compound, space group, case, method, remark, ΔE_sub [eV]
SrPSe3, P21/c, "Bi substituting for Se (site 2 of 3), 1 in 24", DFT-PBEsol, -, 2.11
monoclinic Lu₂O₃, -, "P_O (site 2 of 5), 1 in 18", DFT-r2SCAN, -, 7.74
ZrCo₃B₂, No. 166, "Ti_Zr (site 1 of 2), 1 in 6", vdW-DF-cx, doubtful: it includes the strain energy of another functional's geometry, 0.26
Sn₃O₄, No. 14, "Hf_Sn (6-fold site), 1 in 12", DFT (LDA), doubtful: it includes the strain energy of another functional's geometry, -5.30
TiMnTe₄, No. 164, "Sb_Te (next to 3 Ti), 1 in 16", DFT-r2SCAN, doubtful: it includes the strain energy of another functional's geometry, 1.16
Ti10Ge3Si3, Amm2, "Sb substituting for Si (site 2 of 2), 1 in 6", DFT-r2SCAN, -, 0.81
Ti3SiO, Cmcm, "As substituting for Si, 1 in 6", DFT-r2SCAN, -, -0.35
AgTlSn2Cl6, P1, "Pb substituting for Sn (3-fold site), 1 in 6", MACE-MPA-0 (machine-learned potential), -, -0.30